ZnSiAsP in I212121, no. 24 / DFT-r2SCAN (remark: signs depend on the cell's orientation) / linear electro-optic coefficient r63 2.40 pm/V / linear electro-optic coefficient r41 2.39 pm/V / linear electro-optic coefficient r52 2.31 pm/V
Sr2H3I in P-3m1, no. 164, at 300 K / DFT-r2SCAN / phonon frequency at which cumulative κ_lat reaches 50% of the total 57 cm-1 / phonon frequency at which cumulative κ_lat reaches 90% of the total 115 cm-1
gamma-tin nitride / DFT-r2SCAN / highest polar LO phonon frequency 704 cm-1
Bi2SrO4 in C2/m, no. 12 / r2SCAN+rVV10 / per-axis rms displacement of Sr atoms from equilibrium at 298 K 0.103 Å / per-axis rms displacement of Bi atoms from equilibrium at 298 K 0.098 Å / per-axis rms displacement of O atoms from equilibrium at 298 K 0.122 Å
elpasolite HoNaCs2Cl6, free holes / DFT-HSE06 / peak relaxation-time-normalized power factor at 300 K 28 ×10¹⁰ W/(m K² s) / peak relaxation-time-normalized power factor at 600 K 44 ×10¹⁰ W/(m K² s) / peak relaxation-time-normalized power factor at 900 K 52 ×10¹⁰ W/(m K² s)
Ag2TeSeS2 in Cc, no. 9 / r2SCAN+rVV10 / phonon free energy at 50 K 24 meV/atom / phonon free energy at 100 K 16 meV/atom / phonon free energy at 200 K -12 meV/atom / phonon free energy at 298 K -51 meV/atom / phonon free energy at 600 K -214 meV/atom / phonon free energy at 1000 K -491 meV/atom
YAB (YAl3(BO3)4) in R32, at 600 K / DFT-r2SCAN / size of cubic forces relative to harmonic forces in per cent for classical thermal motion 16 / four-phonon share of heat-carrying phonon scattering in per cent 14 / percentage of κ_lat carried by phonon coherences 21
NbRuP in Pnma / HSE06 with spin–orbit coupling / intrinsic c-axis thermopower at 300 K 9 μV/K / intrinsic c-axis thermopower at 600 K 19 μV/K / intrinsic c-axis thermopower at 900 K 26 μV/K
PbSr2BaF8 in I4/mmm, no. 139 / DFT-r2SCAN / dE_g/dT due to thermal expansion at 300 K 0.00 meV/K / lattice expansion contribution to the zero-point renormalization of the band gap 4 meV / implicit (lattice dilation) shift of Eg at 300 K from its static-lattice value 5 meV
PtBaGe3 in I4mm, no. 107 / PBEsol with spin–orbit coupling / transition temperature Tc calculated with μ* set to 0.10 0.26 K / transition temperature Tc calculated with μ* set to 0.16 0.00 K
ScCo2 in Fd-3m / DFT-r2SCAN / frequency of the strongest Raman-active phonon 239 cm-1
ZrCuTlS3 in Cmcm, no. 63 / DFT-r2SCAN / static dielectric constant κ 41.9